{"compound": "rock-salt MgO", "system": "substitutional gallium impurity at the magnesium site (Ga_Mg), net spin 0 μB at charge +1 and 1 μB at charge 0", "method": "HISS", "remark": "one charge is never the lowest (negative U); such values missed their lab check", "relaxation energy (charge +1, from the geometry of charge 0) [eV]": 2.06, "Huang Rhys factor (charge +1, from the geometry of charge 0)": 27, "effective phonon energy (charge +1, along the +1/0 configuration coordinate) [meV]": 73, "effective phonon energy (charge 0, along the +1/0 configuration coordinate) [meV]": 68, "emission width at 0 K (hole capture at charge 0) [eV]": 0.89}
{"compound": "monoclinic HfO2", "space_group": "P21/c", "system": "Ca on Hf's site next to a vacancy of O, charge -1, spin 1/2, on the O site with 3 Hf at a mean 2.08 Å, about C1 symmetry, nucleus: O with 4 Hf at 2.08 to 2.25 Å, 4.92 Å from the atom with the most spin", "method": "PBEsol on HSE06 geometries", "remark": "the sign means little, as η is near 1", "quadrupole coupling eQVzz/h of ¹⁷O [MHz]": -0.72}
{"compound": "Si(111), with one CH3 on each top Si atom", "system": "band of the Si-C stretch of CH3 bonded to Si (9 modes per cell), 1.2 nm² cell", "method": "rev-vdW-DF2", "harmonic wavenumber (intensity-weighted mean) [cm-1]": 659}
{"compound": "hydroxylated α-Al2O3(0001), with 15.3 bridging OH per nm²", "system": "band of the wag of CH2 bonded to C and Si (mixed with the rock of CH3 bonded to C; twist of CH2 bonded to C and Si; 2 modes per cell) at the reacting site after the step O-H* + Si(nPr)Cl3 → O-Si(nPr)Cl2* + HCl, 1.4 nm² cell", "method": "DFT (PBEsol)", "remark": "not checked against measurements; the product may have lower forms; rough, from few k-points", "infrared intensity (per cell, summed over both in-plane directions) [km/mol]": 27}
{"compound": "pristine (0001) facet of hexagonal-phase La2O3", "system": "C atom (bonded to O and 2 C) of intact adsorbed acetylacetone (enol), coverage 0.83 per nm²", "method": "r²SCAN on r²SCAN+rVV10 geometries", "remark": "at best metastable, as a reacted form is lower; a little less sure, as it converged slowly", "Bader charge of C (with the core hole, counting its charge) [e]": -0.49, "adsorbate's gain of Bader electrons with the core hole (which overstates the charge transfer)": 0.22}
{"compound": "gas-phase oxidative addition Cu(hfac) + SiH2Cl2 → CuH(SiHCl2)(hfac)", "system": "hfac: hexafluoroacetylacetonate", "method": "ωB97X-D3(BJ)", "remark": "a species has a lower, rearranged form; a species is a high-lying triplet, not what would really form", "Si-H distance (broken bond, in the product) [Å]": 4.57, "Si-H Mayer bond order (broken bond, in the product)": 0.00, "Cu-Si distance (new bond in the product) [Å]": 3.51, "Cu-Si Mayer bond order (new bond in the product)": 0.00, "Cu-H distance (new bond in the product) [Å]": 1.51, "Cu-H Mayer bond order (new bond in the product)": 0.91}
{"compound": "gas-phase reaction MoCl5 + Si(OH)(NH2)3 → Mo(OSi(NH2)3)Cl4 + HCl", "system": "second reactant: a molecular model of a silanol on nitride; surface modeled: silicon nitride", "method": "ωB97M-V//ωB97X-D3(BJ)", "remark": "not checked against measurements; another of the model's groups binds in the highest saddle, which may lie too low", "activation enthalpy at 298 K (from separated reactants, doublet path) [kJ/mol]": -39.7}
{"compound": "beta-Ga2O3", "system": "silicon-magnesium pair (Si_Ga–Mg_Ga), charge 0, on the Ga site with 6 O at 1.94 to 2.07 Å and the Ga site with 4 O at 1.84 to 1.87 Å, atom: O with 1 Si at 1.63 Å, 1 Ga at 1.87 Å and 1 Mg at 2.09 Å, 1.6 Å from the defect", "method": "r²SCAN ΔSCF", "remark": "such values missed their lab check", "core-level O 1s binding-energy shift (relative to the same site in the perfect crystal) [eV]": 0.57, "core-level O 1s binding-energy shift (relative to the mean over O's sites in the perfect crystal) [eV]": 0.69, "initial-state part of the O 1s shift (relative to the same site in the perfect crystal) [eV]": 0.10, "final-state (screening) part of the O 1s shift (relative to the same site in the perfect crystal) [eV]": 0.47}
{"compound": "In-Ga-Zn oxide (amorphous, 3:2:1 metal atomic ratio)", "system": "O atom (bonded to 2 In and 1 Ga; 3.57 Å from the defect) at interstitial H (charge -1; as H on metal; nearest metals Ga at 1.6 Å, Ga at 2.9 Å, In at 3.0 Å, Zn at 3.5 Å and Ga at 3.5 Å)", "method": "r2SCAN meta-GGA", "remark": "such values missed their lab check; a learned potential made the glass; usually not the lowest form at this charge", "quadrupole coupling C_Q of ¹⁷O [MHz]": 4.35, "field-gradient asymmetry η": 0.24}
{"compound": "α-quartz SiO2", "space_group": "P3_221, No. 154", "system": "sodium-zirconium pair (Na_i–Zr_Si), charge 0, spin 1/2, about C1 symmetry, nucleus: Si with 4 O at 1.58 to 1.63 Å, 3.32 Å from the atom with the most spin", "method": "DD-PBE0 on HSE06 geometries", "remark": "this charge is never the stable one", "net spin on the atom (in its Voronoi cell) [electrons]": 0.001}
{"compound": "reaction W((CH3)3CN)2(N(CH3)2)2(g) + 3 H2(g) → W(s) + 4 HCN(g) + 8 CH4(g)", "method": "r²SCAN+rVV10//rev-vdW-DF2", "remark": "this method missed its lab check, putting depositions too far uphill", "electronic reaction energy [eV]": 2.74, "reaction free energy with each gas at 1 bar (200 °C) [eV]": -3.50, "reaction free energy with each gas at 1 bar (300 °C) [eV]": -4.72, "reaction free energy with each gas at 1 bar (400 °C) [eV]": -5.92}
{"compound": "a-InGaO (In:Ga = 1:2)", "system": "O atom (bonded to 3 Ga; 2.79 Å from the defect) at an O vacancy holding one H (charge +1; as H on metal; the missing O was bonded to 3 Ga; nearest metals Ga at 1.7 Å, Ga at 1.9 Å, Ga at 2.2 Å, In at 3.2 Å and Ga at 3.7 Å)", "method": "HSE06 on r²SCAN geometries", "remark": "such values missed their lab check; a learned potential made the glass; includes a lasting rearrangement of the glass", "quadrupole coupling C_Q of ¹⁷O [MHz]": 6.81}